compound, space group, system, functional, vacuum work function [eV]
Ba₅AgZn₄(1 0 1), P4/mmm, slab thickness = 11.8 Å, PBEsol, 2.8